DFT results

When the aqueous cleavage of the Si-Cl bond of Si(SiH3)3-Cl (a cluster model of silicon after a halogen's etch) by HO2⁻ (keeping its O-O bond) (3 further explicit waters, etchant at 1 mol/L, associative path) is calculated with B3LYP-D4/C-PCM (remark: this method missed its lab check; rough, as its top isn't a saddle), the Gibbs energy rise at 25 °C (between the two points that set ωB97M-V's barrier) is 25.2 kJ/mol.
When a carbon-for-oxygen substitution in α-aluminum(III) oxide (net magnetization 1 μB (q = +5), 0 μB (q = +4), metastable geometry for q = +4) is calculated with HSE06 (remark: it has rearranged away from the named sites; one charge is never the lowest (negative U); the same atoms are lower as another defect; an unsure charge correction), the mass-weighted displacement ΔQ between the charge states (+5/+4) is 2.34 amu^½ Å and the largest displacement of an atom between the charge states (+5/+4) is 0.26 Å.
We ran HSE06 on the complex formed by a zinc-for-aluminum substitution and a calcium-for-aluminum substitution in aluminium nitride (ground-state configuration in each charge state) (remark: not checked against measurements) and found that its relaxation volume (charge -1, Fermi level at the valence band top) is 15.9 Å³, its relaxation volume (charge -1, Fermi level at the conduction band bottom) is 8.9 Å³, its slope of the formation energy with tensile biaxial strain in the (001) plane (charge -1, Fermi level at the valence band top) is -477 meV/% and its slope of the formation energy with tensile strain under uniaxial stress along [100] (charge -1, Fermi level at the valence band top) is -169 meV/%.
We ran r2SCAN+rVV10 on the band of the symmetric C-H stretch of CH3 bonded to Mo (one mode per cell) at the reacting site after the step O-MoCl4* + AlMe3 → O-MoMeCl3* + AlMe2Cl (earlier: MoCl5 binds at O-H and loses Cl as HCl) on α-cristobalite SiO2(101) surface with 4.9 single silanol groups per nm² (simulation cell of 1.6 nm²) (remark: such values missed their lab check in r2SCAN+rVV10; the product may have lower forms) and found that its harmonic wavenumber is 2985 cm-1, its anharmonic wavenumber (Morse estimate) is 2858 cm-1 and its harmonic wavenumber with D in place of H is 2141 cm-1.
We ran r2SCAN with semicore states on an O atom (bonded to 1 Ga and 2 Zn at 1.81 to 1.96 Å) in Ga-Zn-O in the amorphous phase (Ga:Zn at. ratio 1:1) (pristine, quenched model 5) (remark: such values missed their lab check; a learned potential made the glass) and found that its quadrupole coupling C_Q of ¹⁷O is 4.25 MHz.
We ran HSE06 on r2SCAN geometries on an O atom (bonded to 3 Ga; to 4 Ga without the defect; 3.66 Å from the defect) at an O vacancy holding two H (charge +2; as one H on metal and a hydroxyl; the missing O was bonded to 1 In, 1 Ga and 1 Zn; nearest metals Ga at 2.0 Å, In at 2.2 Å, Zn at 2.2 Å, Ga at 3.2 Å and Ga at 3.8 Å) in amorphous indium gallium zinc oxide with an atomic ratio of In:Ga:Zn = 1:4:1 (remark: such values missed their lab check; a learned potential made the glass) and found that its quadrupole coupling C_Q of ¹⁷O is 5.53 MHz.
When dissociation of adsorbed Al(CH3)3 into adsorbed Al(CH3)2 and CH3 on the Al-terminated (001) surface of θ-CuAl2 carrying 2.2 1-dimethylamino-2-propoxide (dmap) ligands per nm² (1.83 nm² cell, dmap: 1-dimethylamino-2-propoxide) is calculated with RPBE//rev-vdW-DF2 (remark: this method puts whole depositions too far uphill; the surface itself rearranges), the reaction energy (each species adsorbed separately) is 1.06 eV.
We ran LAK on r2SCAN geometries on a Zn atom (bonded to 4 O; to 5 O without the defect; 2.62 Å from the defect) at an O vacancy holding two H (charge +2; as one H on metal and a hydroxyl; the missing O was bonded to 2 In and 2 Zn; nearest metals Zn at 1.9 Å, In at 2.2 Å, In at 2.5 Å, Zn at 2.6 Å and Ga at 3.3 Å) in amorphous indium gallium zinc oxide with an atomic ratio of In:Ga:Zn = 1:1:2 (remark: such values missed their lab check; a learned potential made the glass) and found that its quadrupole coupling C_Q of ⁶⁷Zn is 20.8 MHz.